First-principles data

## rock-salt TaC, -1.6% biaxial strain in the (001) plane
DFT-PBE results
computed VBM–CBM gap: 0.00 eV

## ThCr2Si2-type BaCu2S2
PBE0 results
computed VBM–CBM gap: 2.01 eV
experimental value: BaCu2S2 (phase not stated): band gap 2.3 eV

## Ga2PN (P-4m2)
PBE0 results
computed VBM–CBM gap: 1.03 eV

## Rb2PtC2 (P-3m1)
hybrid DFT (HSE06) results
computed VBM–CBM gap: 1.75 eV

## half-Heusler LuNiBi
WC results
remark: doubtful: the gap is so narrow that the bands may be crossed or inverted
computed VBM–CBM gap: 0.10 eV

## tetragonal PbTiO3, -0.8% biaxial strain in the (001) plane
DFT (LDA) results
computed VBM–CBM gap: 1.51 eV

## NaCl, at 6 GPa
DFT-PBEsol results
computed VBM–CBM gap: 5.69 eV
experimental value: NaCl (Fm-3m) at ambient pressure: band gap 9.1 eV

## ScInN2 (P4/mmm)
GW (G0W0 from PBE) results
computed VBM–CBM gap: 0.93 eV